{"formula": "ordered BiSbSe0.5Te2.5", "sg": "No. 12", "case": "neutral vacant antimony site (VSb), periodic cell with 40 atoms", "xc": "HSE06+D3(BJ)", "remark": "doubtful", "total spin moment m_s of the cell [Bohr magnetons]": 0.243, "maximum spin magnetic moment on a single atom [Bohr magnetons]": 0.034}
{"formula": "TaRh2Ga", "sg": "P4/mmm", "case": "neutral Ga vacancy, 32-atom cell", "xc": "r2SCAN+SOC", "electronic density of states near the Fermi level (within about 0.4 eV) [states/eV per atom]": 0.548}
{"formula": "MoSi2C3", "sg": "No. 186", "case": "phosphorus substituting for carbon (PC) (next to 3 Mo and 1 Si), site fraction 1/24", "xc": "GGA-PBEsol", "substitution energy [eV]": -0.34}
{"formula": "La3Ag2Zn", "sg": "No. 123", "xc": "PET-OMAD-S (machine-learned potential)", "remark": "doubtful: it relaxed to a cell whose proportions differ from the given one's by over 8%", "average volume per atom [Å³ per atom]": 25.9}
{"formula": "CaPd6Cu6", "sg": "C2/m", "case": "neutral Cu vacancy (site 1 of 2), 26-atom cell", "xc": "HSE", "remark": "doubtful: the average over energy may be far from the value at the Fermi level itself, and can even change the other way", "electronic density of states near the Fermi level (within about 0.4 eV) [states/eV per atom]": 0.222}
{"formula": "Zr2TiN2", "sg": "No. 12", "xc": "GGA-PBEsol", "electronic density of states near the Fermi level (within about 0.2 eV) [states/eV per atom]": 0.441}
{"formula": "ZrPtSe2Te2", "sg": "No. 164", "case": "neutral selenium on the tellurium site (SeTe), periodic cell with 24 atoms", "xc": "HISS", "electronic density of states near the Fermi level (within about 0.4 eV) [states/eV per atom]": 0.147}
{"formula": "YPd6Cu6", "sg": "No. 12", "xc": "SG4", "electronic density of states near the Fermi level (within about 0.4 eV) [states/eV per atom]": 0.345}